Computed values

crystal, space group, theory, mean interband ε2 from 800 to 2500 nm
monoclinic Sr2Pd6Bi, C2/m, DFT (r2SCAN), 31
Ti3MnRh2Al3, P-62m, DFT (r2SCAN), 25
ScZrRuGa, P4mm, DFT (r2SCAN), 30
hexagonal HfNi6Si4, P-6m2, DFT (r2SCAN), 30
orthorhombic Sr2ZnSi3, Fmmm, DFT (r2SCAN), 14
orthorhombic Pd8AuBi2, Imm2, DFT (r2SCAN), 50
Pt3Sb, Cmmm, DFT (r2SCAN), 28
monoclinic Ti2Te3Se, Pm, r2SCAN+rVV10, 22
orthorhombic BaZnAs2, Cmcm, r2SCAN+rVV10, 5.1
monoclinic Hf3ZrPt4, Pm, DFT (r2SCAN), 29
Hf6C2N3, P-31m, DFT (r2SCAN), 15
hexagonal Mg6AuBi2, P-62m, DFT (r2SCAN), 16
trigonal SrScAu2Ga2, P-3m1, DFT (r2SCAN), 13
hexagonal La2Pd6P3, P-62m, DFT (r2SCAN), 30
YPdPtAu, Pmmm, DFT (r2SCAN), 24
tetragonal La2Rh3ZnSb4, P-4m2, DFT (r2SCAN), 23
tetragonal ScPd15Zn4, P4/mmm, DFT (r2SCAN), 40
Zr2ZnGa2, C2/m, DFT (r2SCAN), 32
Mg2ZrPt5, I4/mmm, DFT (r2SCAN), 24
monoclinic Ba2Rh2In, C2/c, DFT (r2SCAN), 26
Nb3VRu4, P4/mmm, DFT (r2SCAN), 46
monoclinic V8MoRu2, C2/m, DFT (r2SCAN), 51
tetragonal SrCoRuSi2, I-4m2, DFT (r2SCAN), 20
monoclinic RuOF, P21/c, DFT (r2SCAN), 18